DFT results

compound, symmetry, system, method, remark, interaction energy of the pair (negative for attraction) [eV]
Ti₁₁PbAl₄O₂, #6, far pair, PET-OMat-S (machine-learned potential), -, -0.127
In12Ga3Si2N13, P1, close pair, SCAN0, doubtful: it includes the strain energy of another functional's geometry, -3.300
NbSi₇N₈O₄, #1, close pair, PBEsol, doubtful: the cell isn't fully relaxed, -1.224
ZnIn₅As₅Sb, #42, middle pair, MACE-MPA-0 (machine-learned potential), -, 0.249
Ir₄NbSn₇, #38, middle pair, HSE06, doubtful: it includes the strain energy of another functional's geometry, 0.161
Al7SiP6As2, Imm2, far pair, r2SCAN, doubtful: the reference from which the result counts may be unsound, 0.057
Nb₇ReRh₈, #69, close pair, MS0, doubtful: it includes the strain energy of another functional's geometry, 0.450
ZnCo₅Al₃Si₆, #12, middle pair, SevenNet-l3i5 (machine-learned potential), -, -0.540
HfPb₅O₈, #117, far pair, PBEsol, -, -0.051
TaTi9Rh6, P4/mmm, middle pair, PET-OMAD-S (machine-learned potential), -, 0.005
Ta9MoNb2C6, P3m1, far pair, HSE06, doubtful: it includes the strain energy of another functional's geometry, 0.040
Cr7Ge, Im-3m, far pair, r2SCAN, doubtful: the reference from which the result counts may be unsound, 4.380
AlZn7S5Te3, P1, middle pair, HSE06, doubtful: it includes the strain energy of another functional's geometry, -0.139
Ta₁₂Ag₂Ir₁₃, #8, close pair, PBEsol, "doubtful: the cells may differ in a second way, such as a distortion that only some of them made, so their differences needn't come from the stated change", -0.239
Sr₃Hf₃HO₈, #140, middle pair, r²SCAN+rVV10, doubtful: the cell's symmetry or starting geometry may have kept it from a lower structure, -0.512
NaGa₅S₉, #1, middle pair, r2SCAN, -, 0.310